Calculated properties

1. Ruddlesden-Popper Ba5Ti4O13, stress-free, space group Fmm2, the ideal Ruddlesden-Popper cell's axes a ≤ b, single domain at 0 K and fixed strain: r2SCAN+rVV10 with PBEsol's Born charges and ε∞ (remark: this method missed its lab check; functionals disagree over twofold along one direction; the cell is polar, so this may be a frozen ferroelectric's response) static permittivity along a 45.2, static permittivity along b 45.2, static permittivity along c 49.6